Hg₄SiSe₆ (Cc, #9) by HSE06 => calculated E_g^dir 0.73 eV, calculated fundamental gap including spin–orbit effects 0.65 eV, calculated SOC-corrected minimum direct gap 0.65 eV
Cs₂In₂As₂O₇ (Imm2, #44) by HSE06 => calculated E_g^dir 4.06 eV, calculated fundamental gap including spin–orbit effects 4.02 eV
C₁₀H₂₆Cl₂N₆NiO₈ (P1̄, #2) by HSE06 => calculated E_g^dir 4.63 eV
K₂LiPaTe₄ (P2/m, #10) by r2SCAN+rVV10 => calculated E_g^dir 1.05 eV, calculated fundamental gap including spin–orbit effects 0.73 eV
LaAlTe3 (Pnma) by r2SCAN+rVV10 => calculated E_g^dir 1.14 eV, calculated fundamental gap including spin–orbit effects 0.54 eV
MnTa₂S₆ (P1̄, #2) by HSE06 => calculated E_g^dir 0.82 eV, calculated fundamental gap including spin–orbit effects 0.77 eV
RbCaUBr₆ (P3̄1c, #163) by r2SCAN+U => calculated E_g^dir 2.54 eV, calculated fundamental gap including spin–orbit effects 2.29 eV
K₂Na(NH₂)₃ (P4₂/m, #84) by HSE06 => calculated E_g^dir 3.60 eV, calculated fundamental gap including spin–orbit effects 3.52 eV